DFT results

At the r2SCAN meta-GGA level, B diffusion along the Σ9 (114)[1-10] symmetric tilt grain boundary in bcc W (remark: this method missed its lab check) shows an energy barrier for interstitial boron migration parallel to [1$\bar{1}$0] of 2.18 eV and an energy barrier for interstitial boron migration parallel to [22$\bar{1}$] of 4.43 eV.
According to RPBE, boron diffusion in bulk face-centered cubic iridium (remark: the same calculation in r2SCAN missed its lab check) has a migration barrier of interstitial B of 2.26 eV.